Calculated properties

SrPdSb (P-6m2), (11-20) surface, 6.8 Å film; PBEsol+DMFT; largest long-lived d-shell local moment in the paramagnetic state: 0.044 μ_B; instantaneous d-shell moment (maximum over sites): 0.607 μ_B; mass enhancement m*/m: 1.005
orthorhombic Cr3C2 (110) (Cmcm), 10.7 Å thick; PBEsol; surface formation energy: 3.4 J/m2
tetragonal ScHfN2 (110) (P4/mmm), 9.0 Å thick; r2SCAN; density of states N(E) averaged over approximately E_F ± 0.2 eV: 0.184 states/eV per atom
orthorhombic Ag2Al2TeSe3 (Fmm2); PET-OMat-S+D3(BJ) (machine-learned potential); mean atomic volume: 26 A^3/atom
TiCu2 (Cmcm); HSE06 (remark: doubtful: it includes the strain energy of another functional's geometry); E_f: -0.1 eV per atom
monoclinic Ti5MoC6 (C2/m); PET-OMat-S (machine-learned potential); mean atomic volume: 10 A^3/atom
6R-TaSe2 (R3m), arsenic-for-selenium substitution (site 1 of 4), 1/16 substitution; SCAN+rVV10; ΔE_sub: 1.1 eV
orthorhombic Ru3Ir (Pmmn); HSE12; density of states N(E) averaged over approximately E_F ± 0.2 eV: 0.589 states/eV per atom